Simulation summary

Crystal  Space group  Functional  Magnetic moment [μB per atom]
LaCu9Zn4  I4/mcm  r²SCAN  0.00